Computed values

According to BEEF-vdW, Cr_Al in Heusler NbRu₂Al (1 out of 8) has a density of states within about 0.4 eV of the Fermi level of 0.248 states/eV per atom, a spin polarisation near the Fermi level of 41.81 %, a net spin moment of the cell of 2.547 μB and a largest spin moment on one atom of 2.436 μB.

According to PBEsol, the (101̄0) face of CaTaN₂ [R3̄m] (5.4 Å thick film) has a work function of 3.74 eV.

According to r²SCAN, HfFe₄Ge₂ [P4₂/mnm] has a density of states within about 0.4 eV of the Fermi level of 0.661 states/eV per atom, a spin polarisation near the Fermi level of -35.58 % and a largest spin moment on one atom of 2.620 μB.

According to vdW-DF3-opt1, the (100) face of Cu₂SiSe₃ [Cmc2₁] (11.5 Å thick film) has an electron affinity of 4.00 eV.

According to HSE12s, the (110) face of TaSi₂C₃ [Cmc2₁] (14.8 Å thick film) has a work function of 3.40 eV.

According to LDA, TiMoSe₄ [Cm] (remark: doubtful: it includes the strain energy of another functional's geometry) has an energy of formation of -0.81 eV per atom.

At the TASK level, Ca₃Mg₂Ga [Cmmm] shows a computed band gap of 0.00 eV.

According to PBEsol, Zr₃CrO [Cmcm] has a density of states within about 0.4 eV of the Fermi level of 0.929 states/eV per atom, a shear modulus (Hill average) of 75.80 GPa, a Young's modulus (Hill average) of 196.4 GPa, a highest zone-centre vibration of the computed cell of 427.7 cm⁻¹, a Poisson's ratio (Hill average) of 0.296 and a longitudinal speed of sound in a polycrystal of 6.057 km/s.

According to PET-OMat-S (machine-learned potential), Y₆CuSe₃S₂ [C2/m] (remark: without LO-TO splitting) has a top optical phonon of 260 cm⁻¹.

At the MACE-MPA-0 (machine-learned potential) level, ordered LaZn₃Si₀.₅Ge₀.₅ [Amm2] shows a bulk modulus of 75 GPa.

At the PBEsol level, ordered In₀.₅Al₀.₅P₀.₂₅As₀.₇₅ [P3m1] shows an energy of formation of -0.30 eV per atom.

According to PBEsol, Ni substituting for Rh in a sheet of RhAlCl6 (1 in 4) has a substitution energy of 0.81 eV.

At the r²SCAN+SOC level, Lu_Zr (site 2 of 2) in Zr₂Nb₂WC₅ [Cm] (1 out of 6) shows a density of states within about 0.4 eV of the Fermi level of 0.293 states/eV per atom.

According to optB86b-vdW, Zr substituting for V in VSiSb [P4/nmm] (1 in 8) has a density of states within about 0.4 eV of the Fermi level of 0.348 states/eV per atom.

According to rVV10, a two-dimensional crystal of Sr₂TeBr₂ [R3̄m] (layer number N = 1) has an ionization potential of 5.91 eV.

At the HSE06 level, Mo_Si in stannite-type Cu₂HgSiTe₄ (1 out of 5) (remark: doubtful) shows a computed widest gap near the Fermi level of 0.950 eV and a computed gap between filled and empty levels of 0.950 eV.

According to r²SCAN, ordered Al₀.₂₅Ga₀.₇₅O [C2] has an energy of formation of -1.97 eV per atom.

At the r²SCAN+D3(BJ)-ATM level, the (101̄1) face of RaAs₂O₆ [P3̄1m] (10.4 Å thick film) shows an electron affinity of 3.25 eV.

According to mBJ, Hf_Mg in rock-salt MgSe (1 out of 16) (remark: doubtful: the moment doesn't fit the electron count, so bands are partly filled on this k-mesh) has a net spin moment of the cell of 1.775 μB and a largest spin moment on one atom of 0.931 μB.

At the N12 level, V_Pb× (site 3 of 3) in Pb₅SnS₆ [C2/m] (36-atom host supercell, chemical potentials taken from the elemental phases) (remark: doubtful: it includes the strain energy of another functional's geometry) shows a defect formation energy of 1.61 eV.

According to HSE06, Li substituting for Ni in CdNiC2O6 [R-3] (1 in 7) (remark: doubtful: the k-mesh, or the interpolation on it, may be too coarse) has a computed widest gap near the Fermi level of 4.779 eV.

At the MACE-MPA-0 (machine-learned potential) level, Mg2Hf2Pt3 [R-3m] (remark: without LO-TO splitting) shows a top optical phonon of 290 cm⁻¹.

At the r²SCAN+rVV10 level, V_Pt× (site 4 of 5) in MnPt₁₄Pd [P4/mmm] (cell size N_atoms = 32) (remark: doubtful) shows a net spin moment of the cell of 9.667 μB.

According to r²SCAN, Cr_Mo in TaW₆Mo [Cmmm] (1 out of 4) has a density of states within about 0.4 eV of the Fermi level of 0.387 states/eV per atom.

According to r²SCAN+SOC, Cu₄SnPb₇ [P4̄3m] (remark: doubtful) has a density of states within about 0.4 eV of the Fermi level of 0.525 states/eV per atom.

At the PET-OMat-S (machine-learned potential) level, V_Pb× (site 2 of 4) in Pb₇S₅Se₂ [P1̄] (28-atom host supercell, chemical potentials taken from the elemental phases) shows a defect formation energy of 1.90 eV.

According to rMS-RPBEl, Si_Al in ordered In₀.₅Al₀.₅As [P3m1] (1 out of 9) (remark: doubtful) has a substitution energy of 1.88 eV.

According to PET-OMat-S (machine-learned potential), CoCu [R3m] has an elastic constant C44 of 56.54 GPa and a Poisson's ratio (Hill average) of 0.316.

At the HSE06 level, Sb_As (6-fold site) in SrCaZnAs₂ [Cmc2₁] (1 out of 12) shows a substitution energy of 0.50 eV.

According to HSE06, SnGe₂ [I4₁/amd] has a density of states within about 0.4 eV of the Fermi level of 0.032 states/eV per atom.

According to vdW-DF-C09, Mg_In (site 5 of 5) in In₅SnSb₃Te [P1] (1 out of 15) (remark: doubtful: it includes the strain energy of another functional's geometry) has a substitution energy of -0.18 eV.

According to PBEsol, Pt_Cu× in Pt₂CuAl₆ [Immm] (cell size N_atoms = 36) has a density of states within about 0.4 eV of the Fermi level of 0.392 states/eV per atom.